Relaxed structures from a DFT study of F on C's site next to Si on C's site in SiC (P63mc)

They can include metastable forms and reference structures, such as a clean host or a free molecule. Learned potentials proposed many of the starting structures, and made any amorphous part.

A periodic cell (C198FSi201, net moment 1 μB), relaxed in HSE06:
400
Lattice="15.3642 0 0 -7.6821 13.3058 0 0 0 20.1129" pbc="T T T"
Si 0.002 5.322 0
Si 3.074 5.322 -0.001
C 3.091 0.013 1.842
C 15.345 0.017 1.841
C -4.595 7.982 1.847
C 7.681 7.967 1.836
C -6.141 10.656 1.842
C 6.112 10.662 1.821
C 6.147 0 1.881
C 9.216 0.002 1.884
C 12.284 0.006 1.875
C -1.54 2.666 1.881
C 1.538 2.66 1.884
C 4.611 2.66 1.884
C 7.682 2.66 1.882
C 10.753 2.662 1.881
C -3.072 5.324 1.881
C 0.003 5.32 1.885
C 3.075 5.321 1.885
C 6.145 5.311 1.866
C 9.221 5.311 1.859
C -1.531 7.983 1.881
C 1.538 7.984 1.883
C 4.601 7.988 1.864
C -3.063 10.647 1.866
C 0 10.646 1.883
C 3.066 10.648 1.879
Si 7.639 9.764 2.371
Si -6.147 12.473 2.413
Si -0.005 1.78 2.506
Si 3.076 1.772 2.511
Si 6.147 1.773 2.514
Si 9.218 1.775 2.513
Si 12.289 1.778 2.509
Si -1.536 4.438 2.513
Si 1.54 4.433 2.516
Si 4.611 4.431 2.513
Si 7.684 4.435 2.505
Si 10.757 4.434 2.508
Si -3.066 7.096 2.508
Si 0.005 7.094 2.511
Si 3.073 7.095 2.511
Si 6.127 7.083 2.467
Si 9.242 7.084 2.456
Si -4.589 9.748 2.457
Si -1.532 9.756 2.51
Si 1.535 9.757 2.512
Si 4.601 9.76 2.497
Si -3.072 12.419 2.5
Si 0 12.419 2.514
Si 3.069 12.421 2.511
Si 6.138 12.425 2.487
C 7.623 9.784 4.208
C 6.124 7.083 4.348
C 9.258 7.081 4.329
C -6.152 12.483 4.265
C -0.005 1.776 4.402
C 3.074 1.755 4.41
C 6.148 1.77 4.406
C 9.219 1.775 4.405
C 12.291 1.778 4.4
C -1.534 4.438 4.404
C 1.544 4.425 4.409
C 4.615 4.427 4.408
C 7.687 4.437 4.401
C 10.76 4.435 4.401
C -3.068 7.104 4.4
C 0.009 7.09 4.401
C 3.078 7.094 4.404
C -4.614 9.764 4.364
C -1.538 9.753 4.402
C 1.535 9.755 4.404
C 4.604 9.761 4.397
C -3.074 12.412 4.395
C -0.001 12.416 4.406
C 3.07 12.42 4.404
C 6.138 12.426 4.385
Si 9.169 10.681 4.575
Si 7.693 8.002 4.762
Si 9.215 0.001 5.029
Si 12.285 0.008 5.024
Si 15.356 0 5.007
Si 1.54 2.647 5.031
Si 4.607 2.648 5.029
Si -1.538 2.665 5.027
Si 7.683 2.661 5.028
Si 10.757 2.663 5.026
Si -3.07 5.326 5.028
Si 0.008 5.315 5.028
Si 3.08 5.317 5.03
Si 6.153 5.322 5.024
Si 9.225 5.323 5.02
Si -4.607 7.989 5.027
Si -1.523 7.977 5.025
Si 1.541 7.979 5.026
Si 4.613 7.988 5.024
Si -3.07 10.647 5.029
Si 0.001 10.642 5.029
Si 3.068 10.647 5.028
Si 6.135 10.658 5.005
Si -4.62 13.274 5.018
Si -1.539 13.301 5.027
F 8.889 10.895 6.154
C 9.211 0.003 6.915
C 12.271 0.028 6.911
C 15.342 0.004 6.911
C 1.543 2.628 6.918
C 4.592 2.616 6.915
C -1.536 2.667 6.913
C 7.682 2.658 6.915
C 10.763 2.654 6.912
C -3.059 5.318 6.916
C 0.017 5.304 6.914
C 3.083 5.311 6.918
C 6.139 5.298 6.916
C 9.262 5.279 6.913
C -4.496 7.973 6.916
C -1.476 7.961 6.91
C 1.538 7.974 6.912
C 4.563 7.987 6.916
Si 7.852 8.182 6.925
C -3.012 10.621 6.911
C 0.016 10.639 6.915
C 3.06 10.649 6.916
C 6.084 10.722 6.911
C -4.658 13.173 6.922
C -1.541 13.295 6.914
Si 4.577 0.825 7.543
Si 7.673 0.885 7.543
Si 10.745 0.897 7.544
Si 13.815 0.899 7.543
Si 0.009 3.532 7.543
Si 3.071 3.53 7.544
Si 6.13 3.52 7.543
Si 9.236 3.528 7.542
Si 12.295 3.549 7.544
Si -1.515 6.195 7.543
Si 1.546 6.2 7.543
Si -2.982 8.846 7.539
Si 0.023 8.864 7.545
Si 3.046 8.87 7.545
Si -1.514 11.525 7.543
Si 1.533 11.536 7.545
Si 4.57 11.579 7.545
Si 1.53 0.84 7.553
Si 7.719 6.077 7.61
Si 4.615 6.211 7.553
Si 10.775 6.214 7.555
Si 5.971 8.995 7.63
Si 9.646 9.181 7.746
Si -4.576 11.36 7.675
Si 7.537 11.61 7.691
C 1.53 0.875 9.449
C 4.601 0.88 9.437
C 7.676 0.888 9.435
C 10.749 0.893 9.437
C 13.819 0.899 9.44
C 0.002 3.545 9.437
C 3.072 3.544 9.436
C 6.141 3.545 9.437
C 9.22 3.548 9.437
C 12.29 3.554 9.437
C -1.53 6.208 9.437
C 1.54 6.208 9.436
C 4.614 6.215 9.446
C -3.055 8.871 9.443
C 0.007 8.87 9.439
C 3.066 8.873 9.44
C -1.533 11.529 9.44
C 1.531 11.536 9.438
C 4.59 11.546 9.443
C 7.686 6.185 9.489
C 10.757 6.218 9.45
C 6.109 8.905 9.506
C -4.591 11.543 9.533
C 7.635 11.556 9.547
C 9.267 8.897 9.563
Si 3.074 0.009 10.089
Si 9.214 0.004 10.057
Si 12.284 0.01 10.064
Si 15.345 0.025 10.103
Si -1.539 2.669 10.06
Si 1.536 2.657 10.06
Si 4.606 2.656 10.056
Si 7.681 2.662 10.056
Si 10.755 2.665 10.06
Si -3.07 5.326 10.061
Si 0.005 5.32 10.058
Si 3.075 5.32 10.058
Si 6.142 5.314 10.077
Si 9.228 5.317 10.081
Si -4.581 7.984 10.111
Si -1.524 7.98 10.065
Si 1.537 7.981 10.062
Si 4.593 7.987 10.088
Si 7.685 7.995 10.058
Si -3.056 10.64 10.093
Si 0.001 10.644 10.061
Si 3.063 10.649 10.062
Si -6.149 10.673 10.136
Si 6.104 10.667 10.126
Si -1.54 13.303 10.058
C 6.144 0.001 11.945
C 9.216 0.003 11.943
C 12.289 0.006 11.95
C -1.537 2.667 11.947
C 1.537 2.664 11.948
C 4.608 2.661 11.944
C 7.682 2.663 11.943
C 10.755 2.665 11.946
C -3.068 5.324 11.949
C 0.003 5.322 11.945
C 3.073 5.321 11.945
C 1.537 7.982 11.948
C 0 10.644 11.947
C 3.069 10.646 11.949
C -0.003 0.018 11.979
C 3.071 0.01 11.969
C 6.141 5.32 11.958
C 9.226 5.322 11.96
C -4.591 7.98 11.983
C -1.53 7.982 11.951
C 4.6 7.981 11.966
C 7.68 7.988 11.953
C -3.064 10.641 11.97
C -6.151 10.661 12.003
C 6.13 10.651 11.993
Si -0.001 1.788 12.587
Si 3.073 1.781 12.583
Si 6.145 1.776 12.571
Si 9.218 1.777 12.571
Si 12.291 1.78 12.575
Si -1.534 4.438 12.575
Si 1.537 4.436 12.573
Si 4.607 4.434 12.577
Si 7.683 4.436 12.576
Si 10.761 4.437 12.58
Si -3.061 7.093 12.591
Si 0.004 7.095 12.576
Si 3.069 7.092 12.582
Si 6.145 7.098 12.579
Si 9.22 7.099 12.581
Si -4.606 9.76 12.596
Si -1.53 9.754 12.585
Si 1.535 9.757 12.575
Si 4.598 9.756 12.593
Si 7.675 9.76 12.596
Si -6.148 12.435 12.603
Si -3.073 12.422 12.582
Si -0.001 12.419 12.572
Si 3.07 12.422 12.573
Si 6.141 12.43 12.593
C -0.001 1.784 14.474
C 3.072 1.781 14.471
C 6.145 1.776 14.463
C 9.219 1.776 14.463
C 12.292 1.779 14.465
C -1.535 4.439 14.466
C 1.536 4.438 14.465
C 4.607 4.436 14.466
C 7.682 4.436 14.466
C 10.759 4.437 14.468
C -3.066 7.095 14.477
C 0.002 7.096 14.467
C 3.069 7.094 14.47
C 6.144 7.097 14.469
C 9.219 7.099 14.47
C -4.607 9.76 14.48
C -1.533 9.756 14.472
C 1.534 9.757 14.465
C 4.601 9.757 14.477
C 7.678 9.759 14.48
C -6.147 12.429 14.485
C -3.072 12.422 14.47
C 0 12.419 14.463
C 3.071 12.421 14.464
C 6.143 12.426 14.478
Si -0.003 0.01 15.092
Si 3.074 0.007 15.089
Si 6.147 0.002 15.083
Si 9.217 0.002 15.083
Si 12.287 0.006 15.085
Si -1.538 2.668 15.087
Si 1.537 2.668 15.089
Si 4.609 2.664 15.085
Si 7.682 2.662 15.082
Si 10.755 2.663 15.084
Si -3.069 5.322 15.089
Si 0.001 5.324 15.087
Si 3.071 5.322 15.088
Si 6.144 5.322 15.083
Si 9.22 5.323 15.083
Si -4.606 7.983 15.087
Si -1.531 7.983 15.091
Si 1.535 7.983 15.087
Si 4.605 7.982 15.087
Si 7.68 7.984 15.087
Si -6.147 10.649 15.089
Si -3.069 10.647 15.087
Si 0.001 10.646 15.086
Si 3.067 10.647 15.086
Si 6.14 10.648 15.088
C -0.003 0.007 16.972
C 3.076 0.006 16.97
C 6.148 0.002 16.967
C 9.217 0.002 16.969
C 12.286 0.006 16.966
C -1.538 2.667 16.971
C 1.537 2.666 16.972
C 4.61 2.664 16.968
C 7.682 2.661 16.967
C 10.755 2.663 16.969
C -3.071 5.323 16.972
C 0.001 5.324 16.972
C 3.072 5.322 16.972
C 6.143 5.321 16.966
C 9.22 5.321 16.965
C -4.607 7.983 16.969
C -1.533 7.984 16.973
C 1.535 7.984 16.972
C 4.606 7.983 16.969
C 7.681 7.983 16.968
C -6.146 10.648 16.969
C -3.069 10.647 16.969
C 0.001 10.646 16.971
C 3.067 10.647 16.968
C 6.14 10.649 16.969
Si 1.537 0.893 17.593
Si 4.614 0.892 17.592
Si 7.682 0.889 17.597
Si 10.751 0.89 17.596
Si 13.821 0.893 17.592
Si 3.074 3.55 17.6
Si 6.146 3.548 17.594
Si 9.218 3.547 17.593
Si -0.001 3.55 17.6
Si 12.29 3.55 17.599
Si -1.535 6.21 17.6
Si 1.537 6.21 17.6
Si 4.608 6.209 17.596
Si 7.681 6.205 17.587
Si 10.756 6.208 17.592
Si -3.069 8.872 17.592
Si 0.001 8.873 17.6
Si 3.07 8.873 17.595
Si 6.142 8.871 17.587
Si 9.219 8.871 17.586
Si -4.605 11.535 17.587
Si -1.534 11.535 17.595
Si 1.534 11.535 17.598
Si 4.6 11.538 17.587
Si 7.679 11.536 17.587
C 1.537 0.891 19.48
C 4.618 0.893 19.478
C 7.683 0.888 19.488
C 10.75 0.891 19.487
C 13.817 0.895 19.477
C 0 3.549 19.491
C 3.074 3.549 19.491
C 6.146 3.545 19.484
C 9.218 3.544 19.481
C 12.289 3.55 19.489
C -1.535 6.21 19.491
C 1.537 6.21 19.491
C 4.609 6.209 19.486
C 7.682 6.2 19.471
C 10.756 6.207 19.48
C -3.066 8.873 19.479
C 0.002 8.873 19.49
C 3.069 8.875 19.484
C 6.142 8.872 19.472
C 9.22 8.87 19.472
C -4.602 11.537 19.472
C -1.532 11.536 19.485
C 1.533 11.535 19.489
C 4.594 11.542 19.469
C 7.678 11.537 19.472
Si 3.084 0.009 20.082
Si 6.148 0.003 20.107
Si 9.216 0.002 20.111
Si 12.284 0.005 20.102
Si 15.353 0.01 20.08
Si -1.539 2.665 20.108
Si 1.537 2.662 20.11
Si 4.611 2.662 20.109
Si 7.682 2.661 20.108
Si 10.753 2.662 20.109
Si -3.072 5.323 20.108
Si 6.145 5.316 20.097
Si 9.219 5.315 20.093
Si -4.602 7.983 20.083
Si -1.533 7.984 20.108
Si 1.537 7.985 20.11
Si 4.604 7.987 20.095
Si 7.68 7.973 20.073
Si -6.141 10.65 20.071
Si -3.066 10.648 20.094
Si 0 10.646 20.11
Si 3.068 10.648 20.105
Si 6.127 10.655 20.067

A periodic cell (C198FSi201, net moment 1 μB), relaxed in HSE06:
400
Lattice="15.3642 0 0 -7.6821 13.3058 0 0 0 20.1129" pbc="T T T"
Si 0 5.322 -0.001
Si -0.003 10.646 -0.001
C 15.346 0.015 1.849
C 7.678 7.971 1.844
C -6.147 10.657 1.843
C 6.111 10.66 1.827
C 3.084 0.009 1.853
C 6.143 0 1.884
C 9.212 0.002 1.883
C 12.281 0.006 1.874
C 1.537 2.66 1.882
C 4.608 2.659 1.886
C 7.679 2.66 1.883
C 10.75 2.663 1.881
C 13.821 2.668 1.877
C -3.075 5.326 1.882
C 0.001 5.32 1.884
C 3.073 5.32 1.884
C 6.143 5.311 1.867
C 9.218 5.312 1.862
C -4.6 7.99 1.861
C -1.535 7.983 1.883
C 1.535 7.983 1.882
C 4.597 7.986 1.861
C -3.074 10.645 1.88
C -0.005 10.645 1.884
C 3.061 10.648 1.874
Si 7.644 9.77 2.387
Si -6.151 12.459 2.432
Si -0.008 1.784 2.502
Si 3.072 1.771 2.513
Si 6.144 1.773 2.515
Si 9.216 1.775 2.513
Si 12.287 1.779 2.508
Si -1.539 4.439 2.513
Si 1.537 4.433 2.515
Si 4.608 4.431 2.514
Si 7.681 4.435 2.506
Si 10.755 4.435 2.509
Si -3.07 7.099 2.511
Si 0.002 7.094 2.511
Si 3.07 7.094 2.51
Si 6.124 7.084 2.467
Si 9.239 7.084 2.462
Si -4.61 9.758 2.483
Si -1.538 9.755 2.513
Si 1.531 9.757 2.511
Si 4.593 9.758 2.491
Si -3.075 12.419 2.507
Si -0.004 12.418 2.514
Si 3.065 12.42 2.509
Si 6.134 12.426 2.488
C 7.623 9.788 4.229
C 6.12 7.082 4.349
C 9.256 7.081 4.335
C -6.158 12.471 4.292
C -0.01 1.787 4.391
C 3.071 1.754 4.412
C 6.145 1.769 4.407
C 9.216 1.775 4.405
C 12.288 1.781 4.397
C -1.538 4.441 4.403
C 1.542 4.426 4.408
C 4.612 4.426 4.408
C 7.685 4.437 4.402
C 10.757 4.436 4.401
C -3.072 7.107 4.404
C 0.006 7.089 4.4
C 3.074 7.092 4.403
C -4.641 9.777 4.411
C -1.545 9.752 4.406
C 1.528 9.753 4.402
C 4.588 9.757 4.384
C -3.077 12.412 4.402
C -0.005 12.416 4.407
C 3.064 12.419 4.4
C 6.133 12.428 4.384
Si 9.138 10.692 4.695
Si 7.688 8.001 4.765
Si 9.213 0.001 5.029
Si 12.276 0.012 5.02
Si 15.352 0.018 4.993
Si 1.535 2.649 5.03
Si 4.605 2.647 5.03
Si 7.681 2.661 5.028
Si 10.754 2.663 5.027
Si 13.821 2.668 5.028
Si -3.073 5.328 5.029
Si 0.005 5.315 5.027
Si 3.077 5.317 5.029
Si 6.15 5.322 5.024
Si 9.224 5.322 5.022
Si -4.61 7.989 5.036
Si -1.524 7.976 5.026
Si 1.538 7.978 5.025
Si 4.607 7.988 5.021
Si -3.073 10.647 5.037
Si -0.003 10.641 5.029
Si 3.059 10.647 5.028
Si 6.113 10.65 4.987
Si -4.623 13.274 5.024
Si -1.54 13.301 5.029
F 8.762 10.953 6.275
C 9.204 0.003 6.915
C 12.252 0.038 6.898
C -0.02 0.061 6.876
C 1.544 2.633 6.917
C 4.591 2.615 6.916
C -1.544 2.674 6.914
C 7.68 2.658 6.915
C 10.758 2.659 6.912
C -3.061 5.321 6.917
C 0.018 5.302 6.914
C 3.083 5.31 6.917
C 6.138 5.298 6.917
C 9.262 5.281 6.915
C -4.484 7.97 6.924
C -1.47 7.957 6.91
C 1.539 7.972 6.911
C 4.559 7.982 6.914
Si 7.851 8.178 6.925
C -2.997 10.613 6.919
C 0.013 10.637 6.915
C 3.045 10.649 6.915
C 6.027 10.691 6.87
C -4.654 13.17 6.925
C -1.542 13.293 6.916
Si 1.534 0.848 7.544
Si 4.58 0.826 7.546
Si 7.672 0.886 7.544
Si 10.738 0.9 7.538
Si 13.797 0.896 7.548
Si 0.005 3.53 7.542
Si 3.07 3.531 7.543
Si 6.129 3.519 7.544
Si 9.235 3.528 7.543
Si 12.292 3.552 7.543
Si -1.513 6.19 7.543
Si 1.546 6.198 7.543
Si -2.967 8.837 7.544
Si 0.028 8.863 7.545
Si 3.044 8.872 7.543
Si -1.506 11.525 7.549
Si 1.528 11.535 7.544
Si 4.557 11.592 7.545
Si 7.718 6.074 7.611
Si 4.612 6.21 7.552
Si 10.777 6.21 7.559
Si 5.967 8.988 7.619
Si 9.657 9.156 7.737
Si -4.539 11.365 7.668
Si 7.228 11.79 7.699
C 1.538 0.874 9.442
C 4.607 0.879 9.438
C 7.679 0.887 9.437
C 10.75 0.892 9.434
C 13.825 0.898 9.444
C 0.004 3.543 9.437
C 3.074 3.543 9.436
C 6.142 3.543 9.437
C 9.222 3.546 9.438
C 12.292 3.55 9.438
C -1.527 6.204 9.438
C 1.542 6.206 9.436
C 4.616 6.212 9.446
C -3.048 8.867 9.445
C 0.011 8.868 9.439
C 3.069 8.872 9.44
C -1.524 11.528 9.443
C 1.535 11.535 9.438
C 4.594 11.541 9.442
C 7.688 6.181 9.49
C 10.762 6.211 9.453
C 6.112 8.898 9.497
C -4.573 11.54 9.526
C 7.681 11.529 9.471
C 9.28 8.882 9.556
Si -0.005 0.016 10.085
Si 3.081 0.007 10.086
Si 9.217 0.002 10.057
Si 12.288 0.008 10.06
Si -1.536 2.668 10.064
Si 1.538 2.655 10.057
Si 4.609 2.655 10.056
Si 7.683 2.661 10.057
Si 10.757 2.661 10.059
Si -3.065 5.32 10.063
Si 0.008 5.316 10.058
Si 3.077 5.318 10.058
Si 6.143 5.312 10.077
Si 9.231 5.313 10.082
Si -4.571 7.973 10.113
Si -1.518 7.976 10.067
Si 1.541 7.979 10.062
Si 4.595 7.984 10.085
Si 7.689 7.989 10.053
Si -3.043 10.637 10.095
Si 0.008 10.642 10.063
Si 3.066 10.646 10.064
Si -6.123 10.657 10.12
Si 6.12 10.658 10.107
Si -1.535 13.302 10.06
C 6.147 -0.001 11.946
C 9.218 0.001 11.943
C 12.29 0.004 11.947
C 1.539 2.66 11.945
C 4.61 2.659 11.944
C 7.683 2.662 11.944
C 10.757 2.663 11.946
C 0.005 5.32 11.945
C 3.075 5.319 11.945
C 1.54 7.98 11.948
C 7.684 7.986 11.948
C 0.004 10.642 11.949
C 0 0.007 11.963
C 3.074 0.007 11.966
C -1.534 2.665 11.95
C -3.065 5.321 11.951
C 6.143 5.318 11.958
C 9.228 5.319 11.961
C -4.587 7.976 11.984
C -1.526 7.979 11.953
C 4.603 7.98 11.963
C -3.06 10.638 11.97
C 3.071 10.644 11.95
C -6.147 10.659 11.989
C 6.141 10.653 11.976
Si 0.001 1.782 12.58
Si 3.075 1.779 12.581
Si 6.147 1.774 12.572
Si 9.22 1.775 12.572
Si 12.292 1.777 12.574
Si -1.531 4.436 12.577
Si 1.539 4.433 12.573
Si 4.609 4.432 12.577
Si 7.685 4.434 12.577
Si 10.763 4.434 12.581
Si -3.057 7.09 12.593
Si 0.007 7.092 12.577
Si 3.071 7.091 12.581
Si 6.147 7.096 12.578
Si 9.223 7.097 12.581
Si -4.603 9.758 12.593
Si -1.526 9.751 12.586
Si 1.538 9.754 12.577
Si 4.603 9.757 12.585
Si 7.681 9.758 12.589
Si -6.145 12.43 12.597
Si -3.069 12.42 12.582
Si 0.002 12.418 12.573
Si 3.072 12.42 12.573
Si 6.143 12.428 12.587
C 0.001 1.779 14.469
C 3.074 1.778 14.47
C 6.146 1.774 14.464
C 9.219 1.775 14.463
C 12.292 1.777 14.464
C -1.533 4.437 14.467
C 1.537 4.435 14.465
C 4.608 4.434 14.466
C 7.683 4.434 14.467
C 10.76 4.435 14.469
C -3.064 7.093 14.478
C 0.003 7.094 14.468
C 3.071 7.093 14.47
C 6.146 7.096 14.467
C 9.22 7.097 14.47
C -4.606 9.759 14.477
C -1.531 9.754 14.473
C 1.536 9.755 14.467
C 4.606 9.757 14.471
C 7.681 9.758 14.474
C -6.146 12.426 14.48
C -3.071 12.42 14.47
C 0.001 12.418 14.464
C 3.072 12.42 14.463
C 6.145 12.424 14.472
Si -0.001 0.006 15.09
Si 3.075 0.005 15.089
Si 6.148 0.001 15.085
Si 9.218 0.001 15.083
Si 12.288 0.004 15.084
Si -1.536 2.664 15.086
Si 1.537 2.664 15.088
Si 4.61 2.662 15.086
Si 7.683 2.661 15.084
Si 10.756 2.662 15.085
Si -3.068 5.321 15.091
Si 0.002 5.322 15.088
Si 3.072 5.32 15.087
Si 6.145 5.321 15.083
Si 9.221 5.321 15.084
Si -4.605 7.982 15.088
Si -1.53 7.981 15.093
Si 1.537 7.982 15.088
Si 4.608 7.982 15.085
Si 7.682 7.983 15.086
Si -6.145 10.647 15.088
Si -3.068 10.645 15.088
Si 0.002 10.644 15.088
Si 3.069 10.645 15.084
Si 6.143 10.647 15.085
C -0.003 0.005 16.97
C 3.075 0.004 16.97
C 6.147 0 16.969
C 9.217 0.001 16.969
C 12.286 0.004 16.965
C -1.538 2.665 16.97
C 1.536 2.664 16.971
C 4.609 2.662 16.969
C 7.681 2.66 16.968
C 10.754 2.662 16.969
C -3.071 5.322 16.974
C 0.001 5.323 16.973
C 3.071 5.321 16.971
C 6.144 5.321 16.966
C 9.22 5.321 16.967
C -4.607 7.983 16.97
C -1.533 7.983 16.975
C 1.535 7.983 16.972
C 4.606 7.983 16.967
C 7.681 7.982 16.967
C -6.146 10.647 16.969
C -3.07 10.645 16.97
C 0 10.645 16.972
C 3.067 10.646 16.966
C 6.141 10.647 16.967
Si 1.536 0.891 17.594
Si 4.613 0.89 17.594
Si 7.682 0.888 17.598
Si 10.751 0.889 17.596
Si 13.822 0.891 17.592
Si -0.001 3.549 17.599
Si 3.073 3.548 17.599
Si 6.145 3.547 17.595
Si 9.217 3.546 17.594
Si 12.289 3.549 17.599
Si -1.535 6.209 17.602
Si 1.536 6.209 17.6
Si 4.608 6.208 17.595
Si 7.681 6.206 17.588
Si 10.756 6.209 17.596
Si -3.07 8.871 17.595
Si 0.001 8.872 17.601
Si 3.07 8.872 17.594
Si 6.142 8.87 17.587
Si 9.219 8.87 17.588
Si -4.606 11.534 17.59
Si -1.536 11.533 17.599
Si 1.533 11.534 17.598
Si 4.601 11.537 17.587
Si 7.679 11.535 17.588
C 1.535 0.89 19.482
C 4.614 0.891 19.481
C 7.68 0.888 19.489
C 10.748 0.89 19.486
C 13.817 0.893 19.478
C -0.001 3.549 19.49
C 3.073 3.548 19.49
C 6.144 3.544 19.485
C 9.216 3.544 19.482
C 12.287 3.551 19.489
C -1.536 6.209 19.492
C 1.536 6.209 19.491
C 4.607 6.208 19.484
C 7.68 6.202 19.474
C 10.754 6.21 19.485
C -3.069 8.873 19.483
C 0 8.872 19.491
C 3.067 8.874 19.482
C 6.14 8.871 19.473
C 9.218 8.87 19.475
C -4.605 11.536 19.475
C -1.537 11.534 19.49
C 1.53 11.535 19.488
C 4.594 11.54 19.47
C 7.676 11.536 19.473
Si 3.079 0.007 20.089
Si 6.145 0.001 20.11
Si 9.214 0.002 20.11
Si 12.283 0.004 20.102
Si 15.353 0.008 20.085
Si 1.536 2.662 20.109
Si 4.609 2.661 20.11
Si 7.68 2.66 20.109
Si 10.751 2.662 20.108
Si 13.823 2.665 20.106
Si -3.074 5.324 20.11
Si 3.072 5.322 20.111
Si 6.144 5.316 20.098
Si 9.217 5.316 20.095
Si -4.605 7.987 20.092
Si -1.535 7.984 20.11
Si 1.535 7.984 20.11
Si 4.602 7.985 20.094
Si 7.678 7.975 20.079
Si -6.143 10.649 20.075
Si -3.073 10.646 20.103
Si 3.065 10.648 20.102
Si 6.127 10.653 20.072
